{"formula": "orthorhombic magnesium vanadium nitride (Mg2VN3)", "sg": "Pna2_1", "xc": "r²SCAN", "mean atomic volume [A^3/atom]": 12.1}
{"formula": "hexagonal rubidium selenide (RbSe)", "sg": "P6_3/m", "xc": "r2SCAN, from the optical spectrum", "ħω_p (Drude) [eV]": 2.36}
{"formula": "CoSb2O6", "sg": "P-31m", "xc": "derived from r2SCAN+U and from harmonic phonons (PBEsol)", "harmonic volumetric lattice heat capacity C_V/V at 298 K (PBEsol) [MJ/(m³·K)]": 2.69}
{"formula": "hexagonal scandium tungsten aluminum carbide (Sc2WAlC2)", "sg": "P6_3/mmc", "xc": "r²SCAN", "photon-energy span of the hyperbolic band [eV]": 0.09, "chroma": 4, "CIE L*": 76, "a* value": -2, "CIELAB b*": 4, "minimum ħω_p over polarizations [eV]": 1.64}